- clean TiN(100) surface, Mo(CO)6 adsorbed on a full inhibitor layer of trichloro(propyl)silane (bound by Si(nPr)Cl3 → SiC3H7Cl2* + Cl*; 1.7 per nm²), 1.78 nm² periodic slab, gas held at 10 Pa: transition-state theory on r2SCAN+rVV10 (remark: not checked against measurements; with estimated vibrations) lg θeq for molecular adsorption at 250 °C, with no reactions considered -4.0
- amorphous HfO2 at a coverage of 6.7 OH/nm² after conversion of one O-H* site to O-Mo(NMe₂)₃* by Mo(NMe₂)₄ with release of HNMe₂, reaction Mo(NMe2)3* + H2 → MoH(NMe2)2* + HNMe2, 1.19 nm² periodic slab, gas held at 10 Pa: transition-state theory on r2SCAN+rVV10 (remark: not checked against measurements; one patch of a glass that a learned potential made; the precursor's own reaction is doubtful) log10 k in s⁻¹ for the product desorption step at 250 °C 10.9, log10 of the reaction probability at 250 °C -8.6
- W (110), bare, reaction Mo(CO)6 → Mo(CO)5* + CO* at a full inhibitor layer of trimethoxy(phenyl)silane (bound by SiPh(OMe)3 → SiC9H13O3* + ½ H2; 1.3 per nm²), less one molecule per cell,, 1.48 nm² periodic slab, gas held at 10 Pa: transition-state theory on r2SCAN+rVV10 (remark: not checked against measurements; an upper limit; with estimated vibrations) log10 of the reaction probability at 250 °C 0.0
- amorphous SiO2 with 4.1 OH per nm², carrying the product of O-H* + CoCp(CO)2 → O-Co(CO)2* + CpH, H2 adsorbed, 1.45 nm² cell, gas at 10 Pa: transition-state theory on HSE06-D3(BJ)//r2SCAN+rVV10 (remark: not checked against measurements; one patch of a glass that a learned potential made; the precursor's own reaction is doubtful; the slab has a lower form) lg θeq for molecular adsorption at 250 °C, with no reactions considered -7.0